DFT results

Compound & Symmetry & System & Theory & Remark & Substitution energy [eV] \\
\hline
vanadium aluminium carbide MAX phase & - & Br-on-C substitution, site fraction 1/8 & PBEsol & - & 5.49 \\
orthorhombic BaPdZn$_2$ & Cmcm, orthorhombic & Ag-on-Pd substitution, site fraction 1/8 & PBEsol & - & 1.01 \\
NbSnS2Se2 & P-3m1 & V substituting for Sn, 1 in 4 & MACE-MPA-0 (machine-learned potential) & doubtful: it includes the strain energy of another functional's geometry & -1.11 \\
orthorhombic Zn$_2$HfO$_4$ & Pbam, orthorhombic & Nb-on-Hf substitution, site fraction 1/4 & r²SCAN & doubtful: two programs disagree under PBEsol & 3.22 \\
triclinic IrPS$_3$Se & P$\bar{1}$, triclinic & Sb-on-Se substitution, site fraction 1/6 & r²SCAN+D3(BJ) & - & 1.29 \\
monoclinic Ag$_2$Al & P2/m, monoclinic & Li-on-Ag substitution (next to 10 Ag and 2 Al), site fraction 1/16 & OFR2 & doubtful: it includes the strain energy of another functional's geometry & -0.57 \\
triclinic Cu$_2$C$_3$S$_3$ & P$\bar{1}$, triclinic & Be-on-Cu substitution (site 2 of 3), site fraction 1/8 & MS1 & doubtful: it includes the strain energy of another functional's geometry & -0.71 \\
monoclinic Ti$_4$TaRu & C2/m, monoclinic & Hf-on-Ti substitution (next to 1 Ru), site fraction 1/24 & PBEsol & - & 0.40 \\
tetragonal TiPd$_2$ & I4/mmm, tetragonal & In-on-Ti substitution, site fraction 1/9 & MS-PBEl & doubtful: it includes the strain energy of another functional's geometry & 0.77 \\
rhombohedral Sb$_2$Se$_2$Te & R$\bar{3}$m, rhombohedral & As-on-Se substitution, site fraction 1/14 & rVV10 & - & 0.82 \\
tetragonal Sc$_2$InAlC & P4/mmm, tetragonal & Sn-on-In substitution, site fraction 1/6 & PET-OMAD-S (machine-learned potential) & - & -0.52 \\
orthorhombic AuBiOS & Cmme, orthorhombic & Si-on-Bi substitution, site fraction 1/8 & r²SCAN & - & -0.32 \\